- rhombohedral LuHBr (R-3m, rhombohedral): r²SCAN+rVV10 formation energy -1.36 eV/atom
- Tm4IrHg3 (P4/mmm): r²SCAN formation energy -0.69 eV/atom
- monoclinic Cu₂GeS₃, spin polarisation off: HSE06 formation energy -0.43 eV/atom [lab value: Cu2GeS3 (Cc): formation enthalpy = -213.7 kJ/mol, or -0.3691 eV/atom (298 K, EMF)]
- NbFe2B4 (Immm): r²SCAN formation energy -0.45 eV/atom
- SrZnSnSe4 (I222): r²SCAN+rVV10 formation energy -1.08 eV/atom
- tetragonal VMo₂P (I-42m, tetragonal): r²SCAN formation energy -0.51 eV/atom
- CsLiHf2S5 (C2/m): r²SCAN+rVV10 formation energy -1.79 eV/atom
- monoclinic Cs₂PoSe₃ (Cm, monoclinic): r²SCAN+rVV10 formation energy -0.86 eV/atom
- orthorhombic ZrSCl (Pmmn, orthorhombic): GGA-PBEsol formation energy -1.80 eV/atom
- orthorhombic Li₂HPO₄ (Pnma, orthorhombic): r²SCAN formation energy -2.24 eV/atom
- monoclinic RbKSiO₃ (P2₁, monoclinic): r²SCAN formation energy -2.50 eV/atom
- cubic MgZrRh₂ (Fm-3m, cubic): r²SCAN formation energy -0.85 eV/atom
- PdCuBe2 (Fm-3m): r²SCAN formation energy -0.32 eV/atom
- orthorhombic In₃AsTe₃ (Pmm2, orthorhombic): HSE06 formation energy -0.40 eV/atom
- ZrRhSi (Pnma): r²SCAN formation energy -1.16 eV/atom
- trigonal Zn₈Ga (P-31m, trigonal): r²SCAN formation energy 0.04 eV/atom